K<sub>3</sub>TlPu<sub>2</sub>Se<sub>6</sub> in C2/m, #12 was studied in r²SCAN+rVV10 shifted to the HSE06 gap, where its n<sub>∞</sub> equals 2.98, its electronic dielectric constant equals 8.89, its n at 589 nm equals 2.39, its birefringence in the long-wavelength limit equals 0.871, its optical anisotropy Δn (589 nm) equals 0.405 and its energy at which direct absorption first reaches 1 per micrometre equals 0.62 eV.
Within r²SCAN shifted to the HSE06 gap, CsCaYF<sub>6</sub> in Imma, #74 is found to have a n<sub>∞</sub> of 1.40, an electronic dielectric constant of 1.95, a n at 589 nm of 1.40, a birefringence in the long-wavelength limit of 0.012, an optical anisotropy Δn (589 nm) of 0.012 and an Abbe's number of 87.
CuAu-ordered InGaP2 in P-4m2 was studied in r²SCAN shifted to the HSE06 gap, where its n<sub>∞</sub> equals 3.01, its electronic dielectric constant equals 9.07, its n at 589 nm equals 3.42, its birefringence in the long-wavelength limit equals 0.016, its optical anisotropy Δn (589 nm) equals 0.054 and its energy at which direct absorption first reaches 1 per micrometre equals 1.85 eV.
HgSiPH in P3m1 was studied in r²SCAN+rVV10 shifted to the HSE06 gap, where its n<sub>∞</sub> equals 2.87, its electronic dielectric constant equals 8.25, its n at 589 nm equals 3.96, its birefringence in the long-wavelength limit equals 0.518, its optical anisotropy Δn (589 nm) equals 1.549 and its energy at which direct absorption first reaches 1 per micrometre equals 2.02 eV.